DFT results

compound & symmetry & method & result \\
\hline
monoclinic BiCuSnSe$_{3}$ & No. 11 & r2SCAN+rVV10 & principal EFG component V$_{zz}$ at the Bi site 2.68 ×10²¹ V/m²; quadrupole asymmetry parameter for bismuth 0.96; magnitude of the Bi quadrupole coupling constant 27.4 MHz; highest-frequency Bi NQR line 4.20 MHz; principal EFG component V$_{zz}$ at the Cu site 0.90 ×10²¹ V/m²; quadrupole asymmetry parameter for copper 0.68 \\
orthorhombic TaVMo$_{6}$ & No. 65 & r²SCAN & real permittivity ε′ at 633 nm -2.8; optical dielectric constant (imaginary part, 633 nm) 28 \\
Sc4OsHg3 & P4/mmm & r²SCAN & ε$_{2}$ at 3 eV excluding the intraband (Drude) term 12; ε$_{2}$ at 5 eV excluding the intraband (Drude) term 11 \\
tetragonal K$_{2}$TlVSe$_{4}$ & No. 121 & r2SCAN+rVV10 shifted to the HSE06 gap & calculated onset–gap separation (E$_{onset}$ − E$_{gap}$) 0.06 eV; direct absorption edge (α = 10 μm⁻¹) 2.48 eV; absorption coefficient at 589 nm from direct transitions 0.00 per μm; ideal solar conversion efficiency of a 0.5 micron thick PV cell without phonon-assisted absorption 18.1 % \\
V11FeB8 & P2/m & r²SCAN & elastic stiffness C11 566 GPa; elastic stiffness C12 147 GPa; elastic stiffness C13 100 GPa; elastic stiffness C22 474 GPa; elastic stiffness C23 145 GPa; elastic stiffness C33 563 GPa \\
monoclinic Rh$_{2}$Pd$_{2}$Pt$_{3}$ & No. 12 & r²SCAN & volume 14.8 Å³/atom \\
monoclinic Na$_{2}$Mn(SO$_{4}$)$_{2}$ & No. 15 & r2SCAN+U shifted to the HSE06 gap & direct absorption edge (α = 1 μm⁻¹) 6.56 eV; calculated onset–gap separation (E$_{onset}$ − E$_{gap}$) 0.48 eV; direct absorption edge (α = 10 μm⁻¹) 7.74 eV; absorption coefficient at 589 nm from direct transitions 0.00 per μm; ideal solar conversion efficiency of a 0.5 micron thick PV cell without phonon-assisted absorption 0.0 % \\
monoclinic Ca$_{4}$AlP & No. 13 & r²SCAN & E$_{form}$ -0.59 eV per atom \\